{"compound": "Sc4PTe3", "space_group": "Cmmm", "method": "DFT-r2SCAN", "colour CIELAB (L*)": 61, "colour CIELAB (a*)": 2, "colour CIELAB (b*)": 4, "colour CIELAB (C*)": 4}
{"compound": "Y2HfInN", "space_group": "P4/mmm", "method": "DFT-r2SCAN", "states at the Fermi level per eV per atom of its element (Y 4d)": 0.64, "states at the Fermi level per eV per atom of its element (Hf 5d)": 1.08, "states at the Fermi level per eV per atom of its element (In 5s)": 0.009, "states at the Fermi level per eV per atom of its element (In 5p)": 0.063, "states at the Fermi level per eV per atom of its element (N 2p)": 0.062}
{"compound": "SrIn2CrF8", "space_group": "P-1", "method": "r2SCAN+U", "elastic constant (C24) [GPa]": 4.2, "elastic constant (C25) [GPa]": 1.3, "elastic constant (C26) [GPa]": 10.1, "elastic constant (C34) [GPa]": -11.5, "elastic constant (C35) [GPa]": 10.5, "elastic constant (C36) [GPa]": -1.7}
{"compound": "Pb2(HF2)(PF6)F2", "space_group": "P-1", "method": "DFT-HSE06", "theoretical band gap [eV]": 6.97}
{"compound": "Ba3Al3P5", "space_group": "R-3c", "method": "r2SCAN+rVV10", "bulk over shear modulus": 1.91, "longitudinal sound speed [km/s]": 4.60, "transverse sound speed [km/s]": 2.55, "mean sound speed [km/s]": 2.84, "Debye temperature [K]": 282, "minimum lattice thermal conductivity [W/(m K)]": 0.60}
{"compound": "GdInTe2", "space_group": "R-3m", "method": "r2SCAN+rVV10", "hole mass (in the ab plane) [m_e]": 0.29, "hole mass (along c) [m_e]": 0.18}
{"compound": "Mn3PaSe6", "space_group": "R3", "method": "DFT-r2SCAN", "mean Bader charge (Mn) [e]": 1.21, "mean Bader charge (Pa) [e]": 2.16, "mean Bader charge (Se) [e]": -0.96}
{"compound": "FrAmPo2", "space_group": "R-3m", "method": "r2SCAN+rVV10", "field gradient Vzz (Fr) [×10²¹ V/m²]": -21.9, "field gradient's asymmetry (Fr)": 0.00, "field gradient Vzz (Po) [×10²¹ V/m²]": 4.96, "field gradient's asymmetry (Po)": 0.00}
{"compound": "Zr6Bi2Sb", "space_group": "P-62m", "method": "DFT-r2SCAN", "plasma frequency [eV]": 2.08, "rms Fermi velocity [×10⁵ m/s]": 2.17, "resistivity times mean free path [×10⁻¹⁶ Ω m²]": 27.7, "lowest plasma frequency [eV]": 1.95, "highest plasma frequency [eV]": 2.32, "resistivity times mean free path along best axis [×10⁻¹⁶ Ω m²]": 19.8}
{"compound": "Tm5Bi3", "space_group": "Pnma", "method": "r2SCAN+rVV10", "electrons per atom (filled shells, Tm 5d)": 2.2, "band centre from the Fermi level (filled shells, Tm 5d) [eV]": -2.01, "electrons per atom (filled shells, Bi 6s)": 1.5, "band centre from the Fermi level (filled shells, Bi 6s) [eV]": -11.64, "electrons per atom (filled shells, Bi 6p)": 3.7, "band centre from the Fermi level (filled shells, Bi 6p) [eV]": -3.27}
{"compound": "C26H20B2Br2N4O4", "space_group": "P-1", "method": "r2SCAN+rVV10", "distance to the next valence band [eV]": 0.07}
{"compound": "Mg6Ag2Zn", "space_group": "Immm", "method": "DFT-r2SCAN", "theoretical band gap [eV]": 0.00}
{"compound": "Y4As3Te", "space_group": "Pmmm", "method": "r2SCAN+rVV10", "states at the Fermi level per eV per atom of its element (Y 4d)": 0.38, "states at the Fermi level per eV per atom of its element (As 4s)": 0.002, "states at the Fermi level per eV per atom of its element (As 4p)": 0.063, "states at the Fermi level per eV per atom of its element (Te 5s)": 0.002, "states at the Fermi level per eV per atom of its element (Te 5p)": 0.064}
{"compound": "γ''-NbNi3", "method": "DFT-r2SCAN", "colour CIELAB (L*)": 82, "colour CIELAB (a*)": -1, "colour CIELAB (b*)": -2, "colour CIELAB (C*)": 2}
{"compound": "La3RhSi3", "space_group": "C2/m", "method": "DFT-r2SCAN", "mean Bader charge (La) [e]": 1.30, "mean Bader charge (Rh) [e]": -1.35, "mean Bader charge (Si) [e]": -0.85}
{"compound": "La3Co2B2N3", "space_group": "I4/mmm", "method": "DFT-r2SCAN", "shear modulus [GPa]": 74.3, "Young's modulus [GPa]": 193, "Poisson ratio": 0.30, "density [g/cm³]": 7.14, "hydrostatic bulk modulus [GPa]": 161, "universal anisotropy index": 0.25}
{"compound": "ordered Ba0.25Sr0.75In", "space_group": "P4/mmm", "method": "DFT-r2SCAN", "volume [Å³/atom]": 34.8}
{"compound": "Y12Pd6Sn", "space_group": "Im-3", "method": "DFT-r2SCAN", "bulk modulus [GPa]": 64}
{"compound": "TlNiRhCl6", "space_group": "P312", "method": "r2SCAN+U+rVV10 shifted to the HSE06 gap", "refractive index at long wavelengths": 2.02, "electronic permittivity": 4.09, "refractive index at 589 nm": 2.11, "birefringence at long wavelengths": 0.010, "birefringence at 589 nm": 0.015, "Abbe number": 14}
{"compound": "YScAu2Sn2", "space_group": "Pm", "method": "DFT-r2SCAN", "energy of formation [eV/atom]": -0.90}
{"compound": "Ba2Ti3Ta4O18", "space_group": "P21/c", "method": "r2SCAN shifted to the HSE06 gap", "onset of direct absorption at 1 per μm [eV]": 4.78, "theoretical onset above band gap [eV]": 0.22, "onset of direct absorption at 10 per μm [eV]": 5.06, "direct absorption at 589 nm [per μm]": 0.00, "efficiency of an ideal solar cell 0.5 μm thick by direct absorption [%]": 0.0}
{"compound": "Ru2MnGe", "space_group": "Fm-3m", "method": "DFT-r2SCAN", "nearest neighbours (Ru–Ge) [Å]": 2.59, "nearest neighbours (Ru–Mn) [Å]": 2.59}
{"compound": "Y6PdAu5", "space_group": "Cmmm", "method": "DFT-r2SCAN", "colour CIELAB (L*)": 68, "colour CIELAB (a*)": 10, "colour CIELAB (b*)": 15, "colour CIELAB (C*)": 17}
{"compound": "ordered Zr0.2Ti0.8", "space_group": "I4/m", "method": "DFT-r2SCAN", "energy of formation [eV/atom]": 0.10}